First-principles data

manganese(II) sulfide (MnS) in P63/mmc, hexagonal, P = 9 GPa | GGA-PBE | ΔV/V: -18.62 %
MoSbBr in P-6m2, hexagonal, P = 2 GPa | PBE+D3(BJ) | ΔV/V: -3.607 %
CuPt-ordered Ga0.5Al0.5As, P = 0.5 GPa | GGA-PBE | ΔV/V: -0.762 %
Al2NCl in P3m1, trigonal, P = 4 GPa | rVV10 | ΔV/V: -11.44 %
Rh2NiAgAl12 in I4/mmm, tetragonal, P = 2 GPa | GGA-PBEsol | ΔV/V: -1.699 %
ordered Ta0.5Nb0.5Ru in I4/mmm, tetragonal, P = 7.5 GPa | GGA-PBE | ΔV/V: -2.838 %
Sr2ZrNbO6 in P4/mmm, tetragonal, P = 3 GPa | GGA-PBEsol | ΔV/V: -1.645 %
HfTaSnS6 in P3m1, at 1 GPa | PBE+D3(BJ) | ΔV/V: -2.550 %
BiAsPI in P3m1, trigonal, P = 2 GPa | GGA-PBEsol | ΔV/V: -3.997 %
YZrS2 in R-3m, rhombohedral, P = 9 GPa | GGA-PBE | ΔV/V: -6.699 %
Sr3Ti2ZrO9 in P4/mmm, tetragonal, P = 8 GPa | GGA-PBE | ΔV/V: -4.401 %
Li2RhScO4 in P-3m1, at 2.5 GPa | GGA-PBEsol | ΔV/V: -1.826 %